Calculated properties

formula	space group	system	method	remark	substitution energy E_sub [eV]
Cs2AgAlCl6	Fm-3m	Ge substituting for Al, 1 in 4	DFT-PBEsol	-	2.85
MoSiTi	Ima2	Al incorporated on the Si sublattice, 1 in every 8 substituted	DFT (r2SCAN)	-	1.25
GeSi9	Cm	In substituting for Si (site 3 of 9), 1 in 27	DFT (LDA)	doubtful: it includes the strain energy of another functional's geometry	0.98
ordered Ge1.5Si1.5N4	R3	Al incorporated on the Si sublattice, 1 in every 6 substituted	DFT-PBE	-	0.68
manganese thiochromite	I41/amd	Al incorporated on the Mn sublattice, 1 in every 4 substituted	DFT-PBE	-	-0.53
alpha-silicon nitride	-	O incorporated on the N sublattice (site 2 of 4), 1 in every 16 substituted	MACE-MPA-0 (machine-learned potential)	-	-1.60
Ca6NPb2Se	Fm-3m	P incorporated on the Se sublattice, 1 in every 4 substituted	DFT-PBEsol	-	1.68
Ge5Si9	R3m	As incorporated on the Ge sublattice (site 1 of 5), 1 in every 15 substituted	DFT-PBEsol	-	0.57
TaNbC2	P-6m2	V substituting for Nb, 1 in 8	MACE-MPA-0 (machine-learned potential)	-	0.29
AsNbP	C2/m	Se incorporated on the P sublattice, 1 in every 12 substituted	MACE-MPA-0 (machine-learned potential)	-	0.35
WMoS2Se2	P3m1	N substituting for S (next to 3 W), 1 in 8	PBE+D3(BJ)	-	1.67
Ge3N4	I-43d	C substituting for N, 1 in 16	PBE+D3(BJ)	doubtful: it includes the strain energy of another functional's geometry	2.28